{"compound": "BaCaF2Br2", "space_group": "P4mm", "method": "DD-r2SCANH", "calculated minimum direct energy gap [eV]": 7.147}
{"compound": "AlB4N5", "space_group": "I-4m2", "system": "+2% uniaxial strain along [110]", "method": "DFT-r2SCAN", "remark": "without LO-TO splitting", "highest phonon wavenumber at q = 0 (without LO–TO splitting) [1/cm]": 1199}
{"compound": "Cs₂KRbS₂", "space_group": "P-4m2", "method": "DFT-r2SCAN", "calculated minimum direct energy gap [eV]": 2.329}
{"compound": "SrCoRuGe₂", "space_group": "I-4m2", "method": "DFT-r2SCAN", "calculated band gap [eV]": 0.00}
{"compound": "MnFe₂Si", "space_group": "Fm-3m", "system": "[110]–[001] shear strain: +3.6%", "method": "optB86b-vdW", "electronic DOS in a window of about ±0.2 eV centered on the Fermi energy [states/eV per atom]": 1.020, "average electron speed at the Fermi level [10⁵ m/s]": 1.283, "degree of spin polarisation around EF [%]": 98.35, "maximum local spin moment [μ_B]": 2.435}
{"compound": "Sc₂BiO₂", "space_group": "I4/mmm", "method": "DFT (LDA)", "electronic DOS in a window of about ±0.2 eV centered on the Fermi energy [states/eV per atom]": 0.116}
{"compound": "CaB₂Se₄", "space_group": "Cccm", "method": "r2SCAN+rVV10", "electron effective mass [mₑ]": 0.47}
{"compound": "CaZrCu₂", "space_group": "P4/mmm", "method": "MS0", "electronic DOS in a window of about ±0.2 eV centered on the Fermi energy [states/eV per atom]": 0.867}
{"compound": "Sc₂SbTe", "space_group": "P4/mmm", "method": "WC", "remark": "without LO-TO splitting", "highest phonon wavenumber at q = 0 (without LO–TO splitting) [1/cm]": 214}
{"compound": "CdSc₃Ag₂", "space_group": "P4/mmm", "method": "LDA+SOC", "calculated band gap [eV]": 0.00}
{"compound": "TiNb3Co4Ni2Al2", "space_group": "Cm", "method": "SG4", "mean atomic volume [Å³ per atom]": 12.9}
{"compound": "NaAgCdGeO4", "space_group": "I-4", "method": "DFT-HSE06", "lowest optical phonon frequency at Γ (imaginary shown as negative) [1/cm]": 55.74}